Calculated properties

At the r2SCAN+rVV10 level, HIn<sub>2</sub>K<sub>5</sub>LiNS<sub>5</sub> (P1) shows a hole self-trapping energy of 0.78 eV and a depth of the self-trapped hole's level of 1.68 eV.

At the r2SCAN+rVV10 level, O<sub>12</sub>WY<sub>6</sub> (R-3) shows a hole self-trapping energy of 0.73 eV and a depth of the self-trapped hole's level of 1.94 eV.

According to r²SCAN, Ca<sub>3</sub>O<sub>6</sub>W (P2<sub>1</sub>/c) has a hole self-trapping energy of 0.89 eV and a depth of the self-trapped hole's level of 2.25 eV.

According to r²SCAN, BaHf<sub>2</sub>O<sub>7</sub>SSr<sub>3</sub> (Cmmm) has a hole self-trapping energy of 0.44 eV and a depth of the self-trapped hole's level of 1.66 eV.

According to r²SCAN, Al<sub>3</sub>F<sub>5</sub>H<sub>4</sub> (C2/c) has a hole self-trapping energy of 0.56 eV and a depth of the self-trapped hole's level of 3.04 eV.

At the r²SCAN level, Ba<sub>10</sub>O<sub>26</sub>P<sub>6</sub> (P-1) shows a hole self-trapping energy of 1.48 eV, a depth of the self-trapped hole's level of 2.93 eV and a depth of the level of a hole self-trapped on O of 2.93 eV.

According to r2SCAN+rVV10, F<sub>3</sub>H<sub>2</sub>NZn<sub>2</sub> (Cmcm) has a hole self-trapping energy of 0.94 eV and a depth of the self-trapped hole's level of 2.24 eV.

At the r2SCAN+rVV10 level, Cs<sub>2</sub>H<sub>2</sub>SSe (P4<sub>2</sub>/m) shows a hole self-trapping energy of 0.51 eV and a depth of the self-trapped hole's level of 1.70 eV.

At the r2SCAN+rVV10 level, BeB12H12 (C2/c) shows a hole self-trapping energy of 0.41 eV and a depth of the self-trapped hole's level of 1.61 eV.

According to r2SCAN+rVV10, C<sub>2</sub>O<sub>7</sub>S (P2<sub>1</sub>) has a hole self-trapping energy of 0.35 eV and a depth of the self-trapped hole's level of 1.07 eV.

According to r²SCAN, Dy<sub>2</sub>O<sub>2</sub>S (P-3m1) (remark: no self-trapped carrier was found) has a hole self-trapping energy of 0.00 eV.

According to r²SCAN, Cl<sub>4</sub>GeH<sub>12</sub>S<sub>12</sub>Zn<sub>7</sub> (C2) has a hole self-trapping energy of 0.86 eV and a depth of the self-trapped hole's level of 2.20 eV.

At the r²SCAN level, B<sub>7</sub>Nb<sub>4</sub>O<sub>24</sub>Rb<sub>4</sub>Sb (P1) shows a hole self-trapping energy of 1.14 eV and a depth of the self-trapped hole's level of 2.46 eV.

According to r2SCAN+rVV10, CaCl<sub>6</sub>K<sub>2</sub>Sn (P2<sub>1</sub>/c) has a hole self-trapping energy of 1.03 eV and a depth of the self-trapped hole's level of 2.24 eV.

According to r²SCAN, Ga<sub>6</sub>O<sub>14</sub>Sr<sub>4</sub> (R3) has a hole self-trapping energy of 1.58 eV, a depth of the self-trapped hole's level of 3.16 eV and a depth of the level of a hole self-trapped on O of 3.16 eV.

According to r2SCAN+rVV10, NH4AgAl2(NH3)F8 (P1) has a hole self-trapping energy of 1.20 eV and a depth of the self-trapped hole's level of 2.89 eV.